We ran DFT (r2SCAN) on W12CrAl7O48 (space group P1, triclinic) and found that its calculated E_g is 3.2 eV. We ran DFT (r2SCAN) on AgSbTe (space group C2/m, monoclinic) and found that its ρ_calc is 6.69 g/cm^3, its energy relative to the most stable decomposition products is 46 meV atom⁻¹, its cohesive energy is 2.60 eV/atom and its D(E_F) is 0.20 per eV per atom. When ferruccite (NaBF4) (space group Cmcm, orthorhombic) is calculated with r2SCAN+rVV10, the enthalpy of formation is -3.2 eV/atom. In the lab, it shows a formation enthalpy of -1774 kJ/mol (single crystal, 298 K). When PtCo15Mg16Ge16 (space group I-42m, tetragonal) is calculated with DFT (r2SCAN), the net magnetization is 0.0 Bohr magnetons per atom. When BeMgO2 (space group Pna2_1, orthorhombic) is calculated with DFT (r2SCAN), the ρ_calc is 3.00 g/cm^3, the energy relative to the most stable decomposition products is 103 meV atom⁻¹ and the cohesive energy is 5.67 eV/atom. When D019 Cd3Mg (space group P6_3/mmc, hexagonal) is calculated with DFT (r2SCAN), the net magnetization is 0.0 Bohr magnetons per atom. We ran optB86b-vdW on LiH2SeI (space group P2_1, monoclinic) and found that its net magnetization is 0.0 Bohr magnetons per atom. When the (111) surface of TaAl3 (space group Pm-3m) (slab: large) is calculated with the study of adsorption in BEEF-vdW (on RPBE's structures), the BEEF-vdW ensemble spread of the O* binding energy is 0.34 eV. When ZnCu16Ca7S16 (space group C2, monoclinic) is calculated with r2SCANh, the net magnetization is 0.0 Bohr magnetons per atom. We ran hybrid DFT (HSE06) on RhLa3O6 (space group R-3, rhombohedral) and found that its calculated minimum direct band gap is 3.32 eV. We ran DD-r2SCANH with spin-orbit coupling on SnCu4P10 (space group R3m, rhombohedral) and found that its difference between the lowest direct and fundamental band gaps (E_dir − E_g) in DD-r2SCANH is 0.40 eV. When TiZnN2 (100) (space group Pna2_1, orthorhombic) is calculated with r2SCAN+rVV10, the surface energy σ is 1.9 J/m². When NbHf4C4 (001) (space group I4/m, tetragonal) is calculated with DFT (r2SCAN), the ΔE_F* (r2SCAN) is -2.262 eV. We ran DFT (r2SCAN) on the (110) surface of Co14Au (space group P42/mnm) and found that its surface energy σ is 1.9 J/m². When As4Se3 (space group R-3m, rhombohedral) is calculated with r2SCAN+D4, the crystal elongation from the Wulff construction is 1, the flatness of the minimum-surface-energy crystal shape is 2.81, the Wulff area ratio A_{hkl}/A_total for the dominant form is 55 %, the Wulff-shape surface energy Σγ_hkl A_hkl/ΣA_hkl is 0.27 J/m², the formation energy ΔE_f for a 5 nm crystallite is -0.004 eV/atom and the equilibrium morphology sphericity is 0.77. When SrY7Mo8F48 (space group R-3) is calculated with DFT (r2SCAN) (remark: the magnetic order is undecided), the net magnetization is 0.0 Bohr magnetons per atom.